Computed values

Compound & Space group & System & Method & Work function Φ [eV] \\
\hline
tetragonal DyCuSb$_{2}$ (dysprosium copper antimonide) & P4/nmm & (001)-oriented surface, Dy termination above Sb & r²SCAN & 2.82 \\